Calculated properties

r2SCAN run on ZnTe (F-43m), slip by 1/2[1-10] on the (110) plane (remark: not checked against measurements) finished: unstable stacking fault energy (also relaxed sideways) = 610 mJ/m², fraction of the slip at the energy's maximum (also relaxed sideways) = 0.5
PBEsol on r²SCAN geometries run on SiC (P63mc), slip by 1/3[2-1-10] on (0001), 4H polytype, in the shuffle set, under 3% compressive strain along the plane's normal, counting the work against that constant stress (remark: not checked against measurements) finished: unstable stacking fault energy (relaxed only along the normal) = 4005 mJ/m²